Simulation summary

Si4SeS3 (space group P1) | rev-vdW-DF2 (remark: doubtful: the cell may not be fully relaxed) | mixing enthalpy with respect to Cmc21 SiSe and Cmc21 SiS: 3.601 meV per atom